Computed values

Task: estimate the GGA-PBE result for beta-Si3N4 (P63/m) (started as P63).
Answer: density 3.130 g/cm³, mean distance to the nearest neighbour 1.745 Å, lattice constant a 7.664 Å, lattice constant c 2.926 Å and shortest distance from Si to another atom 1.743 Å
When it is measured, the density is 3.1 g/cm³ (β, ceramic, hot-pressed) and a = 7.606, c = 2.909 Å (β).

Q: What does r2SCAN meta-GGA give for GaIn₃N₆Y₂ (Cm, #8)?
A: The density is 5.969 g/cm³, the mean distance to the nearest neighbour is 2.112 Å, the lattice constant a is 11.80 Å, the lattice constant b is 3.552 Å, the lattice constant c is 9.876 Å and the β of the conventional cell is 114.7 °.

Task: estimate the GGA-PBE result for Cs2HfI6 (Fm-3m).
Answer: density 4.623 g/cm³, mean distance to the nearest neighbour 3.174 Å, lattice constant a 12.01 Å and mean distance from the Hf site to its 6 nearest neighbours 2.867 Å
Measurements on Cs2HfI6 (Fm-3m) find a = 11.609 Å (K2PtCl6 type).

Task: estimate the GGA-PBEsol result for Al₂N₃Ti (Cmcm, #63).
Answer: density 3.867 g/cm³, mean distance to the nearest neighbour 1.930 Å, lattice constant a 10.24 Å, lattice constant b 5.810 Å, lattice constant c 4.154 Å and mean distance from the Ti site to its 4 nearest neighbours 2.048 Å